Q: What does DFT (r2SCAN) give for Pb2TiSi2O8 [P4bm]?
A: The net magnetization is 0.00 Bohr magnetons per atom.

Q: What does DFT (r2SCAN) give for SrLaNiCoO6 [I-4]?
A: The incompressibility is 175 GPa.